DFT results

| compound | space group | case | method | remark | result | experiment |
|---|---|---|---|---|---|---|
| Fe₂CoMn₂ | I4mm, No. 107 | - | DFT (PBEsol) | - | density of states within about 0.4 eV of the Fermi energy 1.136 states/eV per atom; electron spin polarization in an energy window around EF 39.75 %; highest spin moment of any atom 2.420 μ_B | - |
| TaNb₂N₃ | Amm2, No. 38 | - | DFT (r2SCAN) | - | density of states within about 0.4 eV of the Fermi energy 0.108 states/eV per atom | - |
| ScTaN₂ | P6₃/mmc, No. 194 | O replacing N (ON), 1 in every 16 substituted | DFT (PBEsol) | - | density of states within about 0.4 eV of the Fermi energy 0.210 states/eV per atom | - |
| CrN | I4/mmm | - | BLYP | - | density of states within about 0.4 eV of the Fermi energy 0.546 states/eV per atom; highest spin moment of any atom 2.128 μ_B | CrN (NaCl type): ordered moment = 2.4 μB (for Cr, low temperature, neutron diffraction) |
| SnSiGe2 | Pm | - | DFT (r2SCAN) | - | density of states within about 0.4 eV of the Fermi energy 0.042 states/eV per atom | - |
| hcp Zn | - | (0001)-oriented surface, d_slab = 10.2 Å | PBE+D4 | doubtful | density of states within about 0.4 eV of the Fermi energy 0.200 states/eV per atom | - |
| LiCu₃In₂ | P3̄m1, No. 164 | Ag replacing Cu (AgCu) (site 1 of 4), 16.7% Ag doping | DFT (PBE) | - | density of states within about 0.4 eV of the Fermi energy 0.381 states/eV per atom | - |
| VMo₃N₄ | P3̄m1, No. 164 | neutral N vacancy (Vac_N) (next to 3 Mo and 3 V), cell size N_atoms = 32 | RPBE | - | density of states within about 0.4 eV of the Fermi energy 0.477 states/eV per atom | - |
| In₄Sn₃Pb | I4̄2m, No. 121 | Bi replacing Pb (BiPb), 1 in every 4 substituted | DFT (PBEsol) | - | density of states within about 0.4 eV of the Fermi energy 0.522 states/eV per atom | - |
| Si5C2Ge2Sn | R3m | - | DFT (PBEsol) | - | density of states within about 0.4 eV of the Fermi energy 0.295 states/eV per atom | - |
| NaBi | P4/mmm, No. 123 | Cd replacing Bi (CdBi), 1 in every 16 substituted | DFT (PBEsol) | - | density of states within about 0.4 eV of the Fermi energy 0.385 states/eV per atom | - |
| HfNbCN | R3m | Ta substituting for Nb, 1 in 7 | DFT (PBEsol) | - | density of states within about 0.4 eV of the Fermi energy 0.306 states/eV per atom | - |